Relaxed structures from a DFT study of Zn on Si's site near the interface of amorphous SiO2 on amorphous InGaZnO4

They can include metastable forms and reference structures, such as a clean host or a free molecule. Learned potentials proposed many of the starting structures, and made any amorphous part.

A periodic cell (Ga20In20O150Si34Zn21, charge -1, net moment 1 μB), relaxed in r2SCAN:
245
Lattice="11 0 0 0 11 0 0 0 26.3236" pbc="T T T"
O 6.603 4.376 0.05
Si 9.365 9.912 0.171
O 7.693 9.747 0.305
O 7.025 1.701 0.36
O 9.89 0.369 0.47
O 4.587 2.827 0.474
In 4.913 5.61 0.484
O 1.387 7.632 0.454
Zn 9.066 2.017 0.558
Ga 6.395 0.035 0.72
Zn 0.235 5.962 0.729
O 6.388 7.191 0.928
O 2.785 10.733 0.922
O 1.769 2.802 0.995
O 9.305 6.006 1.18
O 9.928 8.858 1.278
In 8.208 7.558 1.855
Ga 0.743 8.635 2.016
In 1.852 1.112 2.183
O 9.079 3.107 2.164
Zn 2.648 4.051 2.227
Zn 4.083 9.735 2.178
O 0.856 4.923 2.351
O 5.828 10.746 2.426
O 4.177 5.348 2.474
O 2.597 8.524 2.807
Ga 10.621 3.635 2.933
O 0.684 10.337 3.018
O 5.958 2.844 3.12
O 10.961 7.487 3.254
Zn 7.791 2.43 3.373
O 3.354 0.042 3.505
O 0.486 2.115 3.538
O 3.11 2.652 3.51
Ga 5.455 4.535 3.641
Zn 3.63 7.075 3.678
O 7.98 8.527 3.654
Zn 7.159 10.237 3.829
O 6.925 5.621 3.882
In 4.949 1.262 4.004
Zn 0.653 5.915 4.136
O 8.432 0.756 4.154
Ga 2.103 9.887 4.186
O 5.044 8.178 4.361
In 10.51 0.605 4.622
O 10.214 4.502 4.58
In 9.759 8.15 4.783
O 2.409 6.151 4.899
Zn 6.679 7.35 4.92
Ga 2.396 2.186 5.154
O 6.068 10.937 5.293
O 4.704 4.57 5.36
In 8.251 4.909 5.393
O 1.589 0.546 5.464
O 7.183 3.108 5.572
O 2.506 9.008 5.709
O 10.452 9.813 5.691
O 4.125 1.887 5.921
O 8.457 6.931 5.867
Zn 4.923 9.291 5.95
O 0.1 6.96 6.091
Ga 3.115 4.978 6.235
In 7.79 1.182 6.304
O 9.959 1.815 6.304
O 1.772 3.562 6.299
Zn 10.747 3.602 6.355
Ga 1.809 7.505 6.501
Ga 5.552 3.494 6.671
O 6.139 7.951 7.015
O 9.343 4.759 7.303
In 1.926 10.467 7.279
O 2.924 6.363 7.43
Ga 9.937 6.586 7.518
O 8.105 10.489 7.473
Ga 4.418 0.961 7.622
O 6.043 1.823 7.601
O 6.515 4.899 7.621
Zn 9.974 9.803 7.576
O 4.17 10.134 7.559
O 3.936 3.898 7.85
Ga 7.463 8.82 7.918
O 2.67 1.245 8.235
O 1.488 8.59 8.181
Zn 10.24 1.614 8.332
O 9.169 8.105 8.272
Ga 2.298 3.032 8.369
Zn 5.631 6.587 8.367
O 8.397 2.22 8.468
O 0.222 10.962 8.459
Ga 7.886 4.03 8.583
O 0.457 3.209 8.728
O 0.299 6.117 8.782
Ga 6.738 1.492 9.387
In 2.232 6.937 9.386
O 4.3 7.617 9.48
O 6.81 9.112 9.636
O 4.971 0.705 9.687
Ga 10.714 4.633 9.668
In 4.714 9.602 9.715
Zn 4.745 4.085 9.774
O 6.536 3.323 9.912
O 8.883 4.867 9.933
Zn 0.853 9.624 9.971
O 3.036 3.047 10.187
O 6.285 6.152 10.412
O 3.457 5.548 10.571
O 2.788 10.112 10.712
O 7.612 0.743 10.831
In 3.083 1.129 10.906
In 8.317 9.727 10.899
O 10.287 10.353 10.894
O 1.352 7.993 11.075
Ga 7.911 5.851 11.217
O 0.491 4.966 11.323
Ga 4.76 6.732 11.286
O 9.754 2.53 11.444
Zn 2.32 4.257 11.51
O 8.987 7.263 11.689
In 7.722 2.677 11.78
Ga 10.569 0.918 11.86
O 1.26 1.626 11.973
O 4.756 8.514 11.999
O 5.707 2.533 12.344
In 0.127 6.907 12.354
Zn 10.548 3.859 12.642
O 7.622 4.645 12.588
In 2.692 8.945 12.677
O 7.598 9.514 12.842
O 3.592 1.108 12.995
O 4.579 5.726 13.046
O 9.925 0.079 13.448
O 2.46 4.176 13.441
O 2.201 6.879 13.365
Si 5.087 1.535 13.495
Zn 8.527 7.916 13.527
Ga 5.769 9.202 13.472
O 5.928 0.148 13.629
O 10.341 5.512 13.733
O 10.419 8.413 13.71
O 1.385 10.182 13.724
Zn 7.905 0.229 13.825
In 5.947 4.207 13.873
Si 3.127 5.634 13.861
In 1.924 2.044 13.992
O 8.222 2.136 14.046
Si 10.86 9.908 14.143
O 10.87 2.7 14.15
O 6.645 7.724 14.321
O 4.101 9.225 14.458
O 5.037 2.523 14.75
Si 9.483 2.583 14.993
Si 9.801 5.489 15.256
O 8.668 6.671 15.394
O 6.386 5.284 15.503
O 3.441 5.654 15.451
O 9.129 4.058 15.576
Si 7.012 6.725 15.562
O 10.466 10.068 15.726
O 2.068 2.026 15.99
Si 4.091 9.696 16.022
O 9.771 1.598 16.242
O 5.446 10.555 16.237
O 0.004 5.75 16.293
O 7.963 10.804 16.34
O 2.806 10.557 16.44
Si 9.565 0.049 16.635
O 4.471 3.752 17.001
Si 3.638 5.109 16.968
O 6.647 7.428 16.964
O 4.204 8.452 17.031
Si 2.506 1.007 17.133
Si 6.584 0.192 17.16
O 6.356 1.784 17.32
O 2.156 4.878 17.595
Si 0.655 5.457 17.733
Si 5.265 7.516 17.807
Si 5.026 2.548 17.893
O 4.473 6.122 17.925
O 3.833 1.454 17.976
O 1.345 0.814 18.249
O 9.915 10.801 18.18
O 0.717 6.878 18.502
O 10.735 4.448 18.602
O 6.636 10.537 18.634
Si 10.996 0.612 19.09
O 5.772 8.114 19.228
O 5.465 3.152 19.339
O 10.291 2.013 19.461
O 2.729 8.188 19.604
Si 5.988 9.63 19.798
Si 10.538 3.529 19.915
Si 1.417 7.277 19.887
O 4.481 10.112 20.19
O 0.274 10.806 20.447
O 3.295 3.7 20.653
Si 4.894 3.851 20.671
O 1.864 5.969 20.72
O 9.29 4.038 20.826
O 5.176 5.449 20.786
O 0.4 8.184 20.757
Si 3.487 8.993 20.8
O 0.82 3.576 20.883
O 6.88 9.695 21.128
Si 2.06 4.48 21.321
Si 0.747 9.626 21.429
O 4.322 7.898 21.646
O 2.346 9.708 21.69
O 5.487 3.122 21.97
Si 5.181 6.573 21.952
O 6.734 6.931 22.169
Si 9.045 3.858 22.419
O 6.231 0.707 22.716
O 7.965 2.696 22.676
Si 6.896 10.231 22.678
O 10.986 9.724 22.83
O 2.296 4.634 22.922
O 9.101 7.857 22.921
Si 6.425 2.28 22.965
O 8.504 5.244 23.08
O 8.47 10.425 23.057
O 10.432 3.568 23.19
Si 7.948 6.768 23.195
O 4.556 5.97 23.33
Si 9.571 9.321 23.463
O 6.209 9.21 23.692
Si 3.12 5.54 23.995
O 2.236 6.865 24.348
O 6.014 2.677 24.47
Si 10.726 3.714 24.79
O 7.493 6.811 24.764
O 3.357 0.994 24.888
O 0.997 2.763 25.087
O 9.752 9.277 25.058
O 2.697 9.36 25.08
O 10.79 5.258 25.295
O 3.461 4.75 25.369
O 9.274 3.278 25.47
In 6.07 8.356 25.528
Si 2.551 7.841 25.61
Zn 2.917 2.705 25.654
Si 3.415 10.683 25.73
In 8.471 5.216 25.82
Si 6.002 2.863 26.077
O 4.065 7.448 26.134
O 5.01 10.199 26.124

A periodic cell (Ga20In20O150Si34Zn21, charge -2), relaxed in r2SCAN:
245
Lattice="11 0 0 0 11 0 0 0 26.3236" pbc="T T T"
O 6.635 4.382 0.168
Si 9.278 10.038 0.219
Zn 10.394 2.09 0.346
O 7.611 9.723 0.281
O 6.499 1.701 0.366
O 1.508 7.449 0.438
O 4.745 9.931 0.425
O 4.409 3.477 0.636
Zn 0.357 5.795 0.579
O 9.501 0.499 0.75
In 5.094 5.654 0.81
Ga 6.31 10.994 0.778
O 2.042 10.255 0.926
O 1.444 2.456 1.099
O 6.416 7.319 1.146
O 9.444 6.012 1.159
O 9.998 8.936 1.188
In 8.404 7.602 1.831
O 9.564 3.078 1.927
Ga 0.992 8.722 1.873
Zn 2.888 3.767 1.956
O 1.183 4.868 2.23
In 1.996 0.916 2.286
Zn 4.666 9.337 2.608
O 6.156 10.788 2.578
O 4.353 5.337 2.718
Zn 8.095 2.288 2.792
Ga -0.001 3.565 2.901
O 2.766 8.407 2.854
O 0.12 7.524 3.119
O 6.287 2.811 3.196
O 0.779 10.275 3.209
O 3.362 2.507 3.425
O 3.589 10.876 3.381
Zn 3.764 6.955 3.748
O 8.16 8.528 3.667
O 0.804 2.149 3.81
Ga 5.673 4.457 3.752
O 7.093 5.627 3.905
Zn 0.905 5.958 3.91
Zn 7.534 10.321 3.887
In 5.142 1.226 3.993
O 8.654 0.911 4.124
Ga 2.313 9.774 4.186
O 5.201 8.231 4.256
O 10.467 4.529 4.498
In 10.69 0.591 4.707
In 9.991 8.14 4.725
Zn 6.875 7.373 4.889
O 2.512 6.117 4.976
Ga 2.497 2.149 5.067
In 8.507 4.886 5.29
O 6.303 10.932 5.329
O 4.86 4.547 5.437
O 1.802 0.442 5.474
O 2.732 8.947 5.743
O 7.34 3.233 5.786
O 8.664 6.907 5.84
O 10.389 9.831 5.75
O 4.221 1.806 5.866
Zn 5.107 9.33 5.936
O 0.247 7.026 6.101
In 7.935 1.261 6.294
O 10.113 1.85 6.345
O 1.935 3.5 6.314
Zn 10.927 3.63 6.305
Ga 3.242 4.921 6.28
Ga 1.969 7.461 6.511
Ga 5.745 3.586 6.796
O 6.279 7.962 6.934
O 9.498 4.764 7.301
In 2.096 10.448 7.299
O 3.045 6.313 7.481
Ga 10.017 6.634 7.463
Ga 4.543 0.987 7.555
O 6.15 1.846 7.644
Zn 10.057 9.858 7.642
O 4.342 10.151 7.569
O 8.176 10.601 7.595
O 6.603 4.984 7.793
O 4.07 3.869 7.889
Ga 7.556 8.885 7.871
O 1.641 8.6 8.203
O 2.831 1.228 8.291
Zn 10.383 1.652 8.345
O 9.241 8.141 8.268
Ga 2.431 3.012 8.394
Zn 5.734 6.668 8.414
O 8.531 2.235 8.518
O 0.372 10.991 8.453
Ga 8.029 4.044 8.581
O 0.601 3.237 8.755
O 0.37 6.183 8.782
Ga 6.884 1.447 9.409
In 2.319 6.939 9.406
O 4.383 7.644 9.507
Ga 10.813 4.677 9.633
O 6.873 9.043 9.598
In 4.802 9.624 9.726
O 5.117 0.689 9.773
Zn 4.883 4.106 9.805
O 6.659 3.293 9.942
O 8.98 4.894 9.955
Zn 0.974 9.631 9.956
O 3.163 3.062 10.224
O 6.317 6.137 10.476
O 3.525 5.569 10.597
O 2.871 10.119 10.743
O 10.357 10.309 10.827
O 7.742 0.694 10.905
In 3.209 1.134 10.903
In 8.413 9.596 10.851
O 1.425 8.003 11.095
Ga 7.967 5.86 11.221
O 0.58 4.977 11.307
Ga 4.803 6.744 11.338
O 9.82 2.533 11.404
Zn 2.407 4.263 11.522
O 9.015 7.31 11.651
Ga 10.614 0.898 11.76
In 7.784 2.724 11.76
O 1.317 1.583 11.93
O 4.772 8.5 12.07
In 0.171 6.904 12.328
O 5.77 2.532 12.376
Zn 10.639 3.832 12.597
O 7.651 4.676 12.606
In 2.713 8.957 12.711
O 7.583 9.457 12.77
O 3.647 1.123 13.02
O 4.593 5.726 13.101
O 9.956 0.07 13.349
O 2.21 6.878 13.397
Zn 7.933 0.256 13.476
Si 5.141 1.545 13.534
O 2.472 4.175 13.461
Zn 8.535 7.912 13.534
Ga 5.78 9.214 13.525
O 10.269 5.497 13.628
O 5.965 0.14 13.656
O 10.432 8.4 13.665
O 1.387 10.18 13.777
In 5.987 4.219 13.893
Si 3.132 5.631 13.9
In 1.931 1.999 13.954
O 8.247 2.111 13.961
O 10.894 2.683 14.136
Si 10.837 9.902 14.11
O 6.68 7.793 14.425
O 4.104 9.256 14.519
O 5.111 2.532 14.79
Si 9.485 2.539 14.939
Si 9.779 5.447 15.165
O 8.677 6.643 15.398
O 9.108 4.02 15.507
O 6.369 5.316 15.532
O 3.418 5.671 15.496
Si 7.026 6.742 15.626
O 10.308 10.023 15.654
O 2.128 2.011 15.942
O 0.055 5.685 16.113
Si 4.077 9.718 16.087
O 9.716 1.54 16.187
O 5.378 10.646 16.319
O 2.755 10.523 16.526
Si 9.486 0.004 16.637
O 7.881 10.777 16.57
Si 3.592 5.152 17.024
Si 2.487 1.021 17.132
O 4.386 3.769 17.063
O 6.684 7.4 17.063
O 4.253 8.47 17.085
Si 6.499 0.229 17.306
O 6.315 1.833 17.448
O 2.093 5 17.647
Si 0.558 5.506 17.627
Si 5.286 7.52 17.882
O 3.791 1.453 18.013
Si 4.954 2.576 17.966
O 4.469 6.135 17.977
O 9.985 10.723 18.139
O 1.288 0.961 18.214
O 0.464 6.975 18.307
O 10.577 4.502 18.434
O 6.421 10.596 18.799
Si 10.933 0.7 19.018
O 10.059 2.04 19.226
O 5.736 8.118 19.326
O 5.312 3.172 19.435
O 2.486 8.099 19.589
Si 10.315 3.546 19.717
Si 1.042 7.376 19.749
Si 5.786 9.639 19.934
O 4.227 9.982 20.243
O 0.258 0.044 20.444
O 3.102 4.171 20.421
O 0.055 8.416 20.497
O 0.641 3.504 20.632
O 9.041 4.044 20.594
O 1.212 6.046 20.64
Si 4.672 3.941 20.695
Si 3.238 8.845 20.825
O 5.319 5.419 20.919
Si 1.715 4.588 21.119
Si 0.523 9.733 21.334
O 6.561 9.778 21.336
O 4.023 7.718 21.674
O 2.095 9.575 21.702
O 4.864 3.051 22.024
Si 4.968 6.479 22.103
Si 8.713 4.015 22.187
O 7.433 3.089 22.515
O 6.365 7.1 22.592
O 1.859 4.622 22.713
O 8.424 5.51 22.729
O 10.718 9.853 22.699
O 5.985 0.881 22.864
O 10.059 3.545 22.936
Si 6.646 10.408 22.855
Si 6.008 2.481 23.016
O 8.806 8.086 23.055
O 8.238 10.642 23.114
O 4.232 5.657 23.287
Si 7.788 6.863 23.304
Si 9.361 9.552 23.485
Si 2.742 5.292 23.901
O 6.003 9.493 24
O 2.114 6.758 24.287
O 5.637 2.931 24.524
Si 10.403 3.543 24.528
O 0.435 2.384 24.929
O 7.51 6.729 24.908
O 9.733 9.647 25.041
O 2.853 9.158 25.097
O 2.757 4.354 25.166
O 10.684 5.038 25.178
O 9.002 3.151 25.306
Zn 2.308 2.514 25.545
O 3.34 0.879 25.582
Si 2.616 7.617 25.552
In 6.044 8.302 25.641
In 8.52 5.061 25.946
O 4.148 7.114 25.973
Si 5.747 3.014 26.148
Si 3.212 10.396 26.099

A periodic cell (Ga20In20O150Si34Zn21, charge -2), relaxed in r2SCAN:
245
Lattice="11 0 0 0 11 0 0 0 26.3236" pbc="T T T"
Si 9.324 10 0.191
O 6.786 1.75 0.319
O 7.643 9.842 0.298
Zn 9.048 2.1 0.448
O 1.572 7.389 0.46
O 4.776 9.948 0.452
Zn 0.431 5.705 0.566
O 9.79 0.428 0.681
O 4.658 3.473 0.699
Ga 6.311 0.066 0.805
In 5.239 5.635 0.807
O 2.008 10.195 0.848
O 1.768 2.574 1.072
O 9.497 5.947 1.071
O 6.569 7.291 1.113
O 10.022 8.882 1.152
In 8.529 7.509 1.896
Ga 0.971 8.666 1.861
Zn 2.973 3.76 2.006
In 1.668 0.872 2.066
O 9.333 3.025 2.143
O 1.089 4.853 2.268
Zn 4.566 9.47 2.6
O 6.092 10.897 2.595
O 4.313 5.417 2.661
Ga 10.896 3.57 2.89
O 2.699 8.493 2.868
O 0.02 7.51 3.119
O 6.179 2.859 3.231
O 0.682 10.287 3.184
O 3.438 0.061 3.273
Zn 7.989 2.393 3.3
O 0.769 2.139 3.723
O 3.47 2.851 3.666
Zn 3.705 7.017 3.699
O 8.15 8.55 3.666
Ga 5.512 4.483 3.782
O 6.999 5.63 3.927
Zn 0.826 5.944 3.931
Zn 7.398 10.296 3.927
In 5.025 1.291 4.025
O 5.148 8.303 4.2
Ga 2.256 9.908 4.166
O 8.608 0.823 4.274
O 10.367 4.514 4.511
In 10.678 0.617 4.749
Zn 6.808 7.399 4.845
In 9.966 8.188 4.766
O 2.468 6.169 4.948
Ga 2.469 2.241 5.076
In 8.406 4.924 5.337
O 6.167 10.949 5.332
O 1.806 0.525 5.473
O 4.841 4.675 5.506
O 7.29 3.187 5.745
O 2.696 9.022 5.705
O 10.576 9.82 5.8
O 8.618 6.95 5.851
Zn 5.019 9.344 5.934
O 4.214 1.903 5.972
O 0.219 7.006 6.096
O 1.875 3.56 6.342
Zn 10.868 3.663 6.313
Ga 3.184 4.973 6.271
In 7.901 1.25 6.378
O 10.107 1.867 6.374
Ga 1.939 7.518 6.471
Ga 5.648 3.531 6.771
O 6.208 7.956 6.905
O 9.438 4.772 7.304
In 2.03 10.479 7.293
O 3.048 6.388 7.449
Ga 9.996 6.626 7.468
O 8.178 10.508 7.494
Ga 4.498 0.983 7.619
O 4.273 10.153 7.595
O 6.125 1.825 7.686
Zn 10.045 9.821 7.661
O 6.557 4.941 7.762
O 4.017 3.912 7.924
Ga 7.515 8.825 7.859
O 1.586 8.612 8.175
O 2.771 1.244 8.325
Zn 5.601 6.618 8.308
O 9.207 8.113 8.29
Zn 10.363 1.665 8.373
Ga 2.396 3.039 8.418
O 8.492 2.218 8.516
O 0.327 10.992 8.485
Ga 7.972 4.034 8.595
O 0.566 3.237 8.797
O 0.351 6.163 8.771
In 2.278 6.961 9.382
Ga 6.82 1.462 9.456
O 4.358 7.637 9.489
O 6.844 9.074 9.581
Ga 10.771 4.681 9.651
In 4.766 9.617 9.732
O 5.06 0.691 9.784
Zn 4.855 4.132 9.819
O 6.631 3.3 9.965
O 8.938 4.891 9.956
Zn 0.934 9.646 9.971
O 3.141 3.074 10.251
O 6.262 6.096 10.47
O 3.457 5.596 10.595
O 2.832 10.115 10.745
O 7.7 0.698 10.913
In 3.149 1.136 10.902
In 8.368 9.606 10.861
O 10.313 10.31 10.856
O 1.379 8.007 11.085
Ga 7.915 5.854 11.22
O 0.531 4.988 11.322
Ga 4.764 6.747 11.318
O 9.784 2.533 11.421
Zn 2.363 4.282 11.524
O 8.964 7.307 11.652
Ga 10.573 0.898 11.788
In 7.757 2.719 11.793
O 1.276 1.584 11.941
O 4.746 8.507 12.049
In 0.131 6.914 12.332
O 5.739 2.533 12.38
Zn 10.598 3.843 12.612
O 7.622 4.678 12.619
In 2.682 8.956 12.703
O 7.555 9.469 12.786
O 3.611 1.121 13.014
O 4.556 5.728 13.09
O 9.922 0.074 13.382
O 2.177 6.887 13.397
Si 5.102 1.546 13.532
O 2.433 4.185 13.463
Zn 8.498 7.908 13.531
Ga 5.749 9.213 13.516
Zn 7.902 0.25 13.55
O 10.247 5.509 13.646
O 5.93 0.144 13.662
O 10.392 8.404 13.677
O 1.358 10.173 13.767
In 5.942 4.225 13.891
Si 3.1 5.639 13.897
In 1.907 2.019 13.955
O 8.218 2.118 13.992
O 10.865 2.69 14.143
Si 10.815 9.902 14.124
O 6.637 7.772 14.398
O 4.076 9.248 14.507
O 5.059 2.537 14.785
Si 9.464 2.552 14.959
Si 9.756 5.464 15.183
O 8.643 6.653 15.399
O 9.095 4.033 15.53
O 6.344 5.308 15.534
O 3.402 5.67 15.489
Si 6.992 6.739 15.613
O 10.326 10.032 15.681
O 2.105 2.027 15.942
O 0.024 5.722 16.137
Si 4.051 9.713 16.074
O 9.707 1.553 16.204
O 5.37 10.616 16.307
O 2.737 10.535 16.503
O 7.878 10.777 16.523
Si 9.482 0.014 16.644
Si 3.576 5.149 17.017
O 6.647 7.417 17.038
Si 2.467 1.028 17.122
O 4.373 3.768 17.064
O 4.207 8.466 17.077
Si 6.497 0.217 17.274
O 6.301 1.82 17.403
O 2.077 4.999 17.636
Si 0.55 5.525 17.64
Si 4.949 2.563 17.945
Si 5.255 7.525 17.868
O 3.779 1.446 17.999
O 4.45 6.136 17.969
O 1.266 0.961 18.2
O 9.945 10.751 18.16
O 0.482 6.988 18.336
O 10.575 4.519 18.452
O 6.449 10.591 18.77
Si 10.921 0.715 19.029
O 10.066 2.064 19.264
O 5.725 8.122 19.304
O 5.337 3.137 19.415
O 2.513 8.133 19.584
Si 10.328 3.574 19.744
Si 1.084 7.386 19.77
Si 5.814 9.642 19.911
O 4.265 10.009 20.241
O 0.271 0.044 20.441
O 3.116 4.112 20.38
O 0.101 8.415 20.538
O 9.063 4.099 20.621
O 1.293 6.056 20.649
O 0.653 3.533 20.655
Si 4.688 3.919 20.663
Si 3.274 8.872 20.819
O 5.303 5.414 20.851
Si 1.767 4.584 21.124
Si 0.567 9.752 21.348
O 6.612 9.763 21.3
O 4.054 7.731 21.654
O 2.142 9.61 21.702
O 4.9 3.06 22.012
Si 5.014 6.488 22.038
Si 8.753 4.005 22.216
O 6.449 7.101 22.418
O 7.467 3.071 22.493
O 1.979 4.619 22.707
O 10.778 9.888 22.723
O 6.01 0.858 22.8
Si 6.686 10.392 22.82
O 10.091 3.518 22.94
O 8.457 5.476 22.853
O 8.876 8.093 22.895
Si 6.044 2.454 22.979
O 8.276 10.645 23.085
Si 7.825 6.917 23.209
O 4.35 5.687 23.272
Si 9.393 9.54 23.436
Si 2.879 5.26 23.902
O 6.063 9.463 23.967
O 2.21 6.696 24.326
O 5.706 2.846 24.509
Si 10.539 3.439 24.518
O 0.61 2.329 24.744
O 7.55 6.875 24.817
O 9.679 9.524 25.011
O 2.978 4.304 25.146
O 2.933 9.1 25.095
O 9.042 3.166 25.234
O 10.772 4.967 25.153
O 3.406 0.834 25.543
Zn 2.359 2.483 25.489
Si 2.7 7.567 25.587
In 8.635 5.222 25.694
In 6.109 8.35 25.675
O 4.24 7.112 26.027
Si 5.919 3.052 26.104
Si 3.232 10.369 26.073
O 6.797 4.443 26.307

A periodic cell (Ga20In20O150Si34Zn21, charge -2), relaxed in r2SCAN:
245
Lattice="11 0 0 0 11 0 0 0 26.3236" pbc="T T T"
Si 9.35 10.004 0.187
O 6.812 1.754 0.312
O 7.668 9.849 0.296
Zn 9.057 2.099 0.463
O 1.599 7.382 0.456
O 4.798 9.947 0.453
Zn 0.462 5.694 0.563
O 9.821 0.431 0.679
O 4.685 3.477 0.7
Ga 6.334 0.072 0.798
In 5.272 5.638 0.805
O 2.024 10.193 0.84
O 1.792 2.578 1.066
O 9.527 5.94 1.069
O 6.608 7.288 1.111
O 10.049 8.882 1.143
In 8.569 7.504 1.901
Ga 0.99 8.661 1.853
In 1.669 0.872 2.05
Zn 2.996 3.76 2.003
O 9.349 3.019 2.158
O 1.113 4.853 2.275
Zn 4.588 9.48 2.584
O 6.118 10.912 2.587
O 4.334 5.422 2.655
Ga 10.913 3.574 2.895
O 2.707 8.495 2.86
O 0.03 7.507 3.112
O 6.201 2.868 3.224
O 0.698 10.291 3.182
O 3.457 0.069 3.253
Zn 8.009 2.394 3.329
O 0.792 2.141 3.72
O 3.497 2.864 3.67
Zn 3.724 7.024 3.683
O 8.181 8.557 3.666
Ga 5.533 4.489 3.776
O 7.022 5.636 3.923
Zn 0.842 5.947 3.938
Zn 7.416 10.301 3.92
In 5.042 1.302 4.015
O 5.167 8.313 4.164
Ga 2.281 9.917 4.152
O 8.635 0.816 4.286
O 10.384 4.517 4.512
In 10.708 0.615 4.75
Zn 6.83 7.412 4.818
In 9.998 8.196 4.77
O 2.494 6.175 4.949
Ga 2.489 2.251 5.074
In 8.421 4.927 5.338
O 6.174 10.959 5.314
O 1.843 0.531 5.468
O 4.87 4.683 5.502
O 7.316 3.178 5.734
O 2.739 9.033 5.687
O 8.656 6.952 5.848
O 10.631 9.818 5.809
Zn 5.033 9.369 5.902
O 4.245 1.926 5.982
O 0.27 7.003 6.09
O 1.889 3.574 6.326
Zn 10.887 3.66 6.309
Ga 3.206 4.961 6.258
In 7.932 1.243 6.389
O 10.146 1.858 6.376
Ga 1.996 7.524 6.457
Ga 5.659 3.506 6.757
O 6.213 7.958 6.843
O 9.454 4.768 7.299
In 2.05 10.479 7.286
O 3.209 6.43 7.416
Ga 10.032 6.617 7.453
O 8.182 10.461 7.457
Ga 4.518 0.978 7.63
O 4.289 10.149 7.588
O 6.15 1.812 7.681
Zn 10.05 9.813 7.66
O 6.531 4.929 7.764
O 4.021 3.933 7.926
Ga 7.526 8.77 7.856
Zn 5.353 6.599 8.045
O 1.63 8.592 8.147
O 2.789 1.248 8.331
O 9.235 8.091 8.285
Zn 10.399 1.661 8.376
O 8.52 2.208 8.49
Ga 2.436 3.046 8.46
O 0.348 10.971 8.484
Ga 7.974 4.032 8.592
O 0.412 6.128 8.732
O 0.599 3.227 8.813
Ga 6.85 1.446 9.445
In 2.296 6.973 9.381
O 4.395 7.622 9.482
Ga 10.787 4.678 9.644
O 6.87 9.047 9.575
In 4.796 9.601 9.727
O 5.085 0.676 9.771
Zn 4.938 4.197 9.831
O 8.954 4.899 9.938
O 6.681 3.271 9.963
Zn 0.958 9.662 9.982
O 3.211 3.083 10.27
O 3.419 5.627 10.606
O 6.221 5.946 10.564
O 2.857 10.112 10.74
O 7.72 0.672 10.896
In 3.19 1.136 10.907
In 8.385 9.586 10.864
O 10.327 10.305 10.855
O 1.379 8.014 11.078
Ga 7.916 5.812 11.235
O 0.533 4.983 11.319
Ga 4.765 6.739 11.319
O 9.801 2.517 11.415
Zn 2.371 4.276 11.522
O 8.956 7.28 11.653
Ga 10.596 0.889 11.792
In 7.774 2.677 11.803
O 1.302 1.574 11.93
O 4.761 8.5 12.045
In 0.146 6.906 12.331
O 5.755 2.513 12.375
Zn 10.588 3.843 12.609
O 7.685 4.63 12.648
In 2.698 8.948 12.7
O 7.572 9.456 12.791
O 3.628 1.108 13.022
O 4.558 5.713 13.099
O 9.942 0.063 13.383
O 2.186 6.883 13.394
Si 5.121 1.534 13.536
O 2.432 4.18 13.464
Zn 8.507 7.885 13.53
Ga 5.764 9.201 13.515
Zn 7.923 0.222 13.584
O 5.947 0.132 13.666
O 10.272 5.504 13.653
O 10.399 8.393 13.67
O 1.373 10.156 13.767
In 1.923 2.022 13.948
In 5.96 4.218 13.878
Si 3.104 5.631 13.9
O 8.234 2.09 14.005
O 10.876 2.678 14.131
Si 10.83 9.886 14.123
O 6.647 7.757 14.397
O 4.093 9.237 14.506
O 5.081 2.532 14.782
Si 9.484 2.537 14.961
Si 9.771 5.452 15.185
O 8.653 6.637 15.398
O 9.117 4.018 15.531
O 6.352 5.294 15.53
O 3.397 5.667 15.495
Si 7.002 6.724 15.612
O 10.338 10.014 15.681
O 2.123 2.021 15.934
O 0.035 5.717 16.144
Si 4.067 9.705 16.073
O 9.739 1.54 16.206
O 5.388 10.606 16.307
O 2.754 10.528 16.499
O 7.897 10.774 16.521
Si 9.503 0.003 16.645
Si 3.584 5.142 17.02
O 6.66 7.403 17.037
Si 2.484 1.022 17.115
O 4.383 3.762 17.061
O 4.222 8.459 17.077
Si 6.513 0.211 17.273
O 6.315 1.814 17.401
O 2.088 4.99 17.646
Si 0.562 5.517 17.646
Si 4.963 2.558 17.941
Si 5.269 7.516 17.867
O 3.794 1.44 17.994
O 4.461 6.128 17.971
O 1.281 0.958 18.191
O 9.964 10.741 18.162
O 0.493 6.979 18.343
O 10.587 4.511 18.455
O 6.468 10.584 18.769
Si 10.942 0.708 19.026
O 10.084 2.054 19.268
O 5.743 8.114 19.302
O 5.35 3.133 19.41
O 2.529 8.122 19.587
Si 10.346 3.565 19.748
Si 1.097 7.38 19.775
Si 5.832 9.634 19.909
O 4.282 10 20.237
O 0.303 0.04 20.437
O 3.136 4.124 20.379
O 0.117 8.415 20.54
O 9.082 4.089 20.625
O 0.674 3.527 20.656
Si 4.708 3.919 20.659
O 1.301 6.053 20.662
O 5.335 5.408 20.85
Si 3.294 8.862 20.818
Si 1.785 4.582 21.126
Si 0.59 9.75 21.348
O 6.628 9.754 21.299
O 4.077 7.723 21.653
O 2.164 9.599 21.704
O 4.915 3.056 22.007
Si 5.039 6.482 22.036
Si 8.772 4.001 22.22
O 6.472 7.098 22.423
O 7.482 3.075 22.501
O 2 4.61 22.71
O 10.8 9.893 22.721
O 6.029 0.856 22.79
Si 6.705 10.39 22.816
O 10.108 3.508 22.944
O 8.485 5.476 22.852
O 8.899 8.095 22.89
Si 6.058 2.451 22.976
O 8.296 10.646 23.076
Si 7.852 6.916 23.207
O 4.374 5.676 23.267
Si 9.414 9.543 23.43
Si 2.904 5.254 23.9
O 6.087 9.466 23.97
O 2.24 6.694 24.322
O 5.715 2.835 24.506
Si 10.563 3.429 24.521
O 0.636 2.32 24.74
O 7.582 6.877 24.816
O 9.698 9.53 25.005
O 3.002 4.302 25.148
O 2.959 9.096 25.093
O 9.07 3.161 25.243
O 10.801 4.958 25.151
O 3.43 0.831 25.543
Zn 2.384 2.481 25.483
Si 2.729 7.563 25.584
In 8.664 5.221 25.69
In 6.143 8.35 25.675
O 4.27 7.113 26.025
Si 5.94 3.054 26.097
Si 3.253 10.366 26.071
O 6.818 4.446 26.285
